Calculated properties

Within DFT-PBEsol, a (11-20) film of GaAlN2 (about 8 Å thick) is found to have an ionization energy of 5.8 eV.
BaSbCl [Cc] was studied in hybrid DFT (HSE06), where its calculated band gap equals 0.9 eV.
Within DFT-PBE, rutile vanadium dioxide(100) surface [P42/mnm] (6.9 Å film) is found to have a N(E) within ~0.2 eV of E_F of 0.413 states/eV per atom, a spin polarization P close to the Fermi level of 97.56 % and a largest single-site spin moment (m_max) of 1.452 μB.
Within DFT-PBEsol, the (010) surface of Zn2SiO4 [Pbam] (9.4 Å film) is found to have a γ_surf of 1.0 J/m².
Si3Ge2Sn(100) surface [Imm2] (8.0 Å film, hydrogen-capped) was studied in hybrid DFT (HSE06), where its electron affinity χ equals 3.2 eV.
A sheet of FeSe [P4/nmm] (1 layer) was studied in DFT (LDA) (remark: doubtful), where its cleavage energy equals 0.4 J/m².
Within DFT-PBE, Ta2Mo [Fmmm] is found to have a formation energy per atom of -0.1 eV/atom.
Within DFT-PBE, a 2D form of CrNbSe4 [P2/m] (2 layers) is found to have a N(E) within ~0.2 eV of E_F of 0.340 states/eV per atom, a spin polarization P close to the Fermi level of 8.04 % and a largest single-site spin moment (m_max) of 2.976 μB.
Within rev-vdW-DF2, a vanadium dopant on a Mo site in WMoSeTe3 [P3m1] (1 in 4) is found to have a lattice constant a of 3.490 Å, a c lattice constant of 13.63 Å, an average of the 6 shortest interatomic distances from the doping site of 2.604 Å and a volumetric strain based on volume per atom of -0.613 %.
Within SevenNet-l3i5 (machine-learned potential), TaNb5S4O4 [Pm] is found to have a largest normal-mode wavenumber at the simulation cell's Brillouin-zone center of 521.3 cm^-1.
A (110) film of MnCoPtNi (about 8 Å thick (on the ordered crystal's own axes), with Fe for the outermost Mn) was studied in DFT (r2SCAN), where its N(E) within ~0.2 eV of E_F equals 0.724 states/eV per atom, its spin polarization P close to the Fermi level equals -54.29 % and its largest single-site spin moment (m_max) equals 3.568 μB.
Within optB88-vdW, a neutral Nb-on-Ta antisite (site 1 of 2) in Ta3NbC4 [Pmmm] (32-atom cell) is found to have a N(E) within ~0.4 eV of E_F of 0.323 states/eV per atom.
Within PBEsol+SOC, the (11-20) surface of NbP [P-6m2] (9.9 Å film) is found to have a work function Φ of 4.1 eV.
Within DFT-PBEsol, titanium(II) sulfide(11-20) surface [P-6m2] (6.4 Å film) is found to have a N(E) within ~0.2 eV of E_F of 0.890 states/eV per atom.
A neutral O monovacancy in SbFeO3 [R3c] (30-atom cell) was studied in DFT-PBEsol (remark: doubtful), where its total spin magnetic moment of the cell equals 0.029 μB.
Ta substituting for Zr in rock-salt ZrC [Fm-3m] (1 in 16) was studied in DFT-PBE, where its substitution energy equals 0.2 eV.